| Compound | Space group | System | Functional | Remark | top zone-centre optical mode [1/cm] |
|---|---|---|---|---|---|
| NiCoFe$_{6}$ | Amm2 | - | PET-OMat-S (machine-learned potential) | without LO-TO splitting | 302 |
| ordered CdSe$_{0.75}$Te$_{0.25}$ | P3m1 | +3% uniaxial strain along [0001] | DFT-LDA | without LO-TO splitting | 198 |
| wurtzite cadmium selenide | - | +1.6% biaxial strain in the (0001) plane | DFT (PBEsol) | without LO-TO splitting | 182 |
| cadmium oxide | - | 2D sheet, on the lattice of SnO | DFT-LDA | without LO-TO splitting | 392 |
| Ga$_{2}$Si$_{2}$O$_{7}$ | Fd$\bar{3}$m | at 6 GPa | DFT (PBEsol) | without LO-TO splitting | 954 |
| Zr$_{3}$NbO$_{8}$ | Pmm2 | - | SevenNet-0 (machine-learned potential) | without LO-TO splitting | 596 |
| Ge$_{2}$ZrTiO$_{6}$ | P4mm | - | MACE-MPA-0 (machine-learned potential) | without LO-TO splitting | 847 |
| LuLaMgO$_{4}$ | I4mm | - | MACE-MPA-0 (machine-learned potential) | without LO-TO splitting | 762 |
| K$_{2}$As$_{2}$SnS$_{6}$ | P$\bar{3}$ | on the lattice of Tl2As2SnS6 | DFT (PBEsol) | without LO-TO splitting | 389 |
| MgSrSe$_{2}$ | R$\bar{3}$m | +1.5% biaxial strain in the (0001) plane | PBEsol+D3 | without LO-TO splitting | 255 |
| ZnMgGe$_{2}$O$_{6}$ | R3 | - | MACE-MPA-0 (machine-learned potential) | without LO-TO splitting | 679 |
| SrAgSH | P4/nmm | - | SevenNet-0 (machine-learned potential) | doubtful: it relaxed to a cell whose proportions differ from the given one's by over 8%; without LO-TO splitting | 941 |